r2SCAN+rVV10 gives Li-Si codoped zincblende AlN with 4.17% and 8.33% of the cations replaced, respectively (stress-free, Al₄₂Si₄Li₂N₄₈ SQS supercell, one configuration) a mean Al charge state from Bader partitioning, positive for electron loss of 2.49 e, a mean Li charge state from Bader partitioning, positive for electron loss of 0.87 e, a mean Si charge state from Bader partitioning, positive for electron loss of 3.14 e and a mean N charge state from Bader partitioning, positive for electron loss of -2.48 e.
r2SCAN+rVV10 gives charge-compensated Al/Gd co-doped polar orthorhombic Hf₀.₅Zr₀.₅O₂ (Pca2_1) with Al on 3.12% and Gd on 3.12% of cation sites and vacancies on 1.56% of O sites (stress-free, Hf₁₅Zr₁₅AlGdO₆₃ SQS supercell, one configuration) a mean Al charge state from Bader partitioning, positive for electron loss of 2.58 e, a mean Hf charge state from Bader partitioning, positive for electron loss of 2.73 e, a mean Zr charge state from Bader partitioning, positive for electron loss of 2.69 e, a mean Gd charge state from Bader partitioning, positive for electron loss of 2.21 e and a mean O charge state from Bader partitioning, positive for electron loss of -1.36 e.
r2SCAN+rVV10 gives layered hexagonal (held flat) AlN with Zn on 16.7% of the cation sites and Ti on 16.7% of the cation sites (clamped to the wurtzite phase's (0001) plane at 0% biaxial strain, one quasi-random Al32Zn8Ti8N48 cell) a mean Al charge state from Bader partitioning, positive for electron loss of 2.52 e, a mean Zn charge state from Bader partitioning, positive for electron loss of 1.14 e, a mean Ti charge state from Bader partitioning, positive for electron loss of 2.04 e and a mean N charge state from Bader partitioning, positive for electron loss of -2.21 e.